Calculated properties

crystal & space group & system & theory & ionization potential [eV] \\
\hline
Zr2TiSnS5Se3 & - & ultrathin sheet & HSE06 hybrid DFT & 6.36 \\
ordered PbS0.25Se0.75 & P4/mmm & (110) slab, 9.1 Å thin film & HSE06 hybrid DFT & 4.68 \\
CdSb & Pbca & (010) slab, 12.2 Å thin film & vdW-DF-cx & 4.47 \\
CdBiO2Cl & - & ultrathin sheet & SCAN & 7.14 \\